Computed values

| Compound | Space group | System | Theory | Remark | Result |
|---|---|---|---|---|---|
| Al(CH3)2ClF* splitting into Al(CH3)ClF* and CH3* on the (110) facet of D0₂₃-ZrAl3, Al-terminated | - | - | r2SCAN+rVV10//rev-vdW-DF2 | the same calculation in rev-vdW-DF2 missed its lab check | activation barrier from the adsorbed reactant 0.90 eV |
| bare Mo(110) surface | - | Si atom (in BrSi; bonded to Br, and to 4 Mo of the surface) of reacted SiBr4 (split into BrSi (on Mo) and 3 × Br (on Mo)), adsorption density 0.89 nm⁻² | RPBE ΔSCF on r2SCAN+rVV10 geometries | not checked against measurements; other products may be lower | core-level Si 2p3/2 binding-energy shift (relative to Si bonded to 4 Br in gaseous SiBr4, after adding the adsorbate-free surface's work function) -5.78 eV |
| α-Al2O3 | R-3c | C on O's site next to interstitial Cu, charge +1, spin 1, about C1 symmetry, nucleus: C with 1 Cu at 1.89 Å and 4 Al at 1.97 to 2.11 Å, part of the defect and with the most spin | hybrid DFT (HSE06) | - | principal ¹³C hyperfine value (smallest in size) -19.2 MHz; principal ¹³C hyperfine value (middle in size) 21.5 MHz; principal ¹³C hyperfine value (largest in size) 78.1 MHz; core-polarization part of the isotropic ¹³C hyperfine coupling -51.0 MHz |
| gaseous MoH2Cl2 | - | - | ωB97M-V//ωB97X-D3(BJ) | the singlet is spin-contaminated, so the true gap may be twice this | energy of the singlet relative to the triplet 34.5 kJ/mol |
| cubic Y2O3 | - | (N_O + V_Y) complex, charge 0, spin 1, on the Y site with 6 O at a mean 2.28 Å, about C1 symmetry, nucleus: Y with 6 O at 2.18 to 2.63 Å, 3.42 Å from the atom with the most spin, mean of 2 alike | PBEsol on HSE06 geometries | - | net spin on the atom (in its Voronoi cell) 0.011 electrons |
| surface reaction SiH3Cl* → SiH3* + Cl* over CoSi(100) (Co/Si termination) at a Me-amd coverage of 3.2 per nm² | - | 1.56 nm² cell, Me-amd: N,N'-dimethylacetamidinate | r2SCAN+rVV10//rev-vdW-DF2 | the same calculation in rev-vdW-DF2 missed its lab check on clean surfaces' barriers; the surface itself rearranges; the layer rearranges into a higher form than its reference, and a lower one may exist; it may split as it lands; the layer has a lower arrangement that the search missed; the slab's lower magnetic state isn't used | activation barrier from the adsorbed reactant 0.63 eV |
| In/La co-substituted AlN in the layered hexagonal phase, kept flat, with cation-site fractions of 16.7% and 16.7%, respectively | - | fully relaxed, single Al32In8La8N48 SQS | HSE06 on r2SCAN+rVV10 geometries | not checked against measurements | energy relative to the wurtzite phase 323.5 meV per formula unit |
| (0001) LaF3 | - | ligand transfer F* + SiHCl(CH3)2 → H* + SiFCl(CH3)2, which hands H to a top La atom (originally bonded to 9 F), surface area of 1.33 nm² per cell | RPBE//r2SCAN+rVV10 | not checked against measurements; a ligand lies under the surface in that form | reaction energy (from the separated reactants to the separated products, in the surface's lowest form found) 0.58 eV |
| (000-1)-oriented 4H-SiC in which every outermost carbon atom carries one hydrogen atom | - | etch step (*Si)3CH + NF2(g) → (*Si)3C• + NHF2(g) (NF2• taking H), simulation cell of 0.98 nm² | rev-vdW-DF2//r2SCAN+rVV10 | r2SCAN+rVV10 missed its lab check on barriers; on the hexagonally stacked one of this polytype's two terraces; semilocal DFT tends to lower or remove radicals' barriers; the product is barely a minimum | reverse barrier (from the adsorbed products) -0.02 eV |
| CH3F on the Al/Cu-terminated (101) facet of the θ phase of CuAl2 | - | - | optB88-vdW//rev-vdW-DF2 | the same calculation in rev-vdW-DF2 missed its lab check on binding energies | harmonic free energy of adsorption at 10 Pa (200 °C) 0.71 eV; harmonic free energy of adsorption at 10 Pa (300 °C) 0.90 eV; harmonic free energy of adsorption at 10 Pa (400 °C) 1.08 eV |
| gaseous InMe2Et | - | name: ethyldimethylindium | binary-encounter-Bethe (BEB) theory on G0W0 levels//ωB97X-D3(BJ) | not checked against measurements | electron energy at the peak of the ionization cross section 72 eV |
| SiH(GeH3)2-OH cluster (model of SiGe) at the intermediate of Si-O bond scission by H3O⁺ acid hydrolysis in water | - | 3 further explicit waters, etchant at 1 mol/L, associative path; at this point: adduct | ωB97M-V/SMD//B3LYP-D4 | - | Si-O Wiberg bond order (bond to the leaving group) 0.45; intrinsic atomic orbital charge on the central Si 0.68 e; intrinsic atomic orbital charge on the leaving O -0.72 e |
| reaction Rh(EtCp)* → Rh* + (EtCp)* on Rh(100) | - | - | RPBE//rev-vdW-DF2 | DFT didn't follow the whole path | activation barrier from the adsorbed reactant 1.72 eV |
| amorphous Al2O3 on amorphous InGa3Zn2O8 | - | Ga atom (bonded to 5 O at 1.86 to 2.04 Å; 2.8 Å from the defect's centre; 1.0 Å into the amorphous InGa3Zn2O8 from the interface) at interstitial O (charge 0; 0.9 Å into the amorphous InGa3Zn2O8 from the interface) in a stack | r2SCAN ΔSCF on HSE06 geometries | atoms' shifts narrowly missed their lab check; one small model of the interface | core-level Ga 2p binding-energy shift (relative to the same atom without the defect) 0.16 eV |
| clean iridium (111) surface | - | ordered monolayer of the phosphonic acid C11H26NO3P (R-PO(OH)2 → RPO3H* + ½ H2, R = 11-aminoundecyl), areal density 5.24 nm⁻², 1-molecule supercell | optB88-vdW on rev-vdW-DF2 geometries | not checked against measurements; noisy by about 0.05 eV | work function of the uncoated surface 5.77 eV |
| oxidative addition reaction Rh(CH2CHCH2)(CO)2 + CH4 → RhH(CH2CHCH2)(CH3)(CO)2 in the gas phase | - | - | r2SCAN-D4//ωB97X-D3(BJ) | the same calculation in ωB97M-V missed its lab check on transition metals' reaction enthalpies; a species has a lower, rearranged form | reaction enthalpy at 298 K 104.0 kJ/mol |
| a-Ga-Zn-O (cation ratio Ga:Zn = 1:5) | - | O atom (bonded to 1 Ga and 3 Zn; 3.31 Å from the defect) at an O vacancy holding one H (charge +1; as H on metal; the missing O was bonded to 1 Ga and 3 Zn; nearest metals Zn at 1.9 Å, Ga at 2.0 Å, Zn at 2.0 Å, Zn at 2.4 Å and Zn at 3.1 Å) | HSE06 on r2SCAN geometries | such values missed their lab check; a learned potential made the glass; the sign means little, as η is near 1 | quadrupole coupling C_Q of ¹⁷O -3.46 MHz |
| Sn_Ti in C49-TiSi2(021) (Si termination, site depth 4.2 Å) | - | axes labelled so that a < c < b | RPBE on rescaled rev-vdW-DF2 geometries | the same calculation in rev-vdW-DF2 missed its lab check on pure metals; the real surface would probably be partly covered by its own adatoms | substitution energy (Sn taken from solid α-Sn, Ti returned to solid Ti) 5.59 eV |
| oxygen-deficient m-Hf0.5Zr0.5O2, S.G. P21/c, 3.12% of the oxygen sublattice vacant without charge compensation | - | epitaxially strained to the (111) plane of the polar phase at +2% biaxial strain, in its own lowest-energy orientation, single Hf16Zr16O62 SQS | HSE06 on r2SCAN+rVV10 geometries | not checked against measurements | energy relative to the polar Pca21 film -6.7 meV per formula unit |
| α-cristobalite SiO2(101) surface with 4.9 single silanol groups per nm² | - | band of the Si-O stretch of OH bonded to Si (mixed with the rock of CH3 bonded to C; motion of the slab's own bonds; the higher in wavenumber of 2 such; 2 modes per cell) at the reacting site after the step O-SiMe3* + ZnEt2 → O-ZnEt* + SiMe3Et (earlier: SiMe3(NMe2) binds at O-H and loses NMe2 as HNMe2), in-plane cell area of 1.6 nm² | DFT (PBEsol) | not checked against measurements; the product may have lower forms | infrared intensity (per cell, field normal to the surface) 26 km/mol |
| amorphous In-Ga-Zn oxide (In:Ga:Zn = 1:4:1) | - | In atom (neighbours O at 2.01, 2.05, 2.09, 2.18 and 2.37 Å; nearest metal Ga at 3.20 Å; 2.63 Å from the defect) at interstitial H (charge +1; as a hydroxyl; nearest metals Ga at 2.4 Å, Zn at 2.5 Å, In at 2.6 Å, In at 2.8 Å and Zn at 3.4 Å) | LAK on r2SCAN geometries | such values missed their lab check, which had only other elements; a learned potential made the glass; the sign means little, as η is near 1 | quadrupole coupling C_Q of ¹¹⁵In -199 MHz; field-gradient asymmetry η 0.96 |
| a-Ga-Zn-O (cation ratio Ga:Zn = 5:1) | - | Ga atom (bonded to 4 O and 1 H; to 4 O without the defect; 1.65 Å from the defect) at interstitial H (charge -1; as H on metal; nearest metals Ga at 1.6 Å, Ga at 1.6 Å, Ga at 2.9 Å, Ga at 3.0 Å and Ga at 3.3 Å) | HSE06 on r2SCAN geometries | such values missed their lab check; a learned potential made the glass; usually not the lowest form at this charge | quadrupole coupling C_Q of ⁷¹Ga 19.5 MHz |
| V_O filled by one H in amorphous In-Al-O, In:Al = 2:1 | - | EF = EC, 6 sampled sites capable of trapping electrons | HISS | a learned potential made the glass; not checked against measurements | share of sites whose stable charge is +1 83 %; share of sites whose stable charge is -1 17 % |
| antiparallel AbbA BaaB stacking of bilayer GaSe-prototype AlS | - | stacking listed bottom to top, anions in uppercase | HSE06 on r2SCAN+rVV10 geometries | not checked against measurements | valence band maximum relative to the vacuum above (at 0.27 of the way from Γ to K) -6.568 eV; share of the valence band maximum on layer 1 from the bottom 50 %; share of the valence band maximum on layer 2 from the bottom 50 %; conduction band minimum relative to the vacuum above (at M) -4.042 eV; share of the conduction band minimum on layer 1 from the bottom 50 %; share of the conduction band minimum on layer 2 from the bottom 50 % |
| cubic CdTe | - | point defect As_Te, μ_tot(q = 0) = 1 μB, μ_tot(q = -1) = 0 μB | hybrid DFT (HSE06) | one charge is never the lowest (negative U) | mass-weighted displacement ΔQ between the charge states (0/-1) 3.34 amu^½ Å; largest displacement of an atom between the charge states (0/-1) 0.12 Å |
| clean nickel (111) surface | - | ordered monolayer of the carboxylic acid C13H10O2 (R-COOH → RCOO* + ½ H2, R = biphenyl-4-yl), areal density 3.21 nm⁻², 1-molecule supercell | r2SCAN+rVV10 on rev-vdW-DF2 geometries | not checked against measurements; uncertain by about 0.2 μB | change in the ferromagnetic slab's spin moment on coating 0.2 μB per molecule |
| Si-I | - | point defect Cl_Si, 1 × 10²⁰ cm⁻³ defects in the +2 charge state, 1 unpaired electron each, excluding scattering by free carriers | r2SCAN + T-matrix and Boltzmann transport | this method missed its lab check on dopants that give free carriers; leaves out scattering by the defect's spin or reorientation; rough, as an atom is too loosely held to be harmonic; its structure depends on the supercell's size | mean phonon-defect scattering rate (1 THz) 14 ns⁻¹; mean phonon-defect scattering rate (1.5 THz) 170 ns⁻¹; mean phonon-defect scattering rate (2 THz) 20 ns⁻¹; mean phonon-defect scattering rate (3 THz) 130 ns⁻¹; mean phonon-defect scattering rate (4 THz) 180 ns⁻¹; mean phonon-defect scattering rate (6 THz) 110 ns⁻¹ |
| gas-phase proton-transfer reaction Ti(CH3)Cl3 + HI → TiCl3I + CH4 | - | - | transition-state theory with Eckart tunneling on r2SCAN-D4//ωB97X-D3(BJ) | the same calculation in ωB97M-V missed its lab check on rates | log10 of the rate constant in cm³ molecule⁻¹ s⁻¹ (100 °C, high-pressure limit) -20.5; log10 of the rate constant in cm³ molecule⁻¹ s⁻¹ (200 °C, high-pressure limit) -19.1; log10 of the rate constant in cm³ molecule⁻¹ s⁻¹ (300 °C, high-pressure limit) -18.1; log10 of the rate constant in cm³ molecule⁻¹ s⁻¹ (400 °C, high-pressure limit) -17.4 |
| diamond-cubic Ge | No. 227 | point defect Au_Ge, at the measured lattice, charge 0, spin 1/2, about Cs symmetry, nucleus: Au with 4 Ge at 2.42 to 2.48 Å, part of the defect, 2.48 Å from the atom with the most spin | DD-PBE0 on HSE06 geometries | transition-metal guests' couplings missed their lab check; sensitive to the k-mesh; rough, as it's sensitive to the k-mesh; the orbital term is left out, and may be large | isotropic ¹⁹⁷Au hyperfine coupling a -17.0 MHz; axial ¹⁹⁷Au hyperfine coupling b (A∥ = a + 2b) 11.1 MHz |
| hydroxylated monoclinic ZrO2(001), with 7.5 bridging OH per nm² | - | C atom (in C2H3O2; bonded to 3 H and C) of reacted acetic acid (split into C2H3O2 (on Zr) and H (on O)), coverage 0.93 per nm² | r2SCAN ΔSCF on r2SCAN+rVV10 geometries | its lab check passed, but had no case like this; other products may be lower | core-level C 1s binding energy (from the vacuum level of the adsorbate-free surface, calibrated to one measured line) 290.08 eV |
| ligand-exchange equilibrium [Hf(OH)4(H2O)2] + C4H7NO4 ⇌ [Hf(C4H6NO4)(OH)3(H2O)2] + H2O in water | - | ligand, in any protonation state: L-aspartate | ωB97M-V/SMD//B3LYP-D4 with 12 explicit outer waters | not checked against measurements, and ωB97M-V/SMD's mean absolute error on binding constants is 2.5 log units | log10 of the equilibrium constant at 25 °C 8.2; standard Gibbs energy of reaction at 25 °C -46.8 kJ/mol |
| gas-phase ion-pair formation e⁻ + SiMe3(nBu) → SiMe2(nBu)⁺ + CH3⁻ + e⁻ | - | - | CCSD(T)//ωB97X-D3(BJ) | not checked against measurements | thermochemical threshold energy at 0 K 9.72 eV |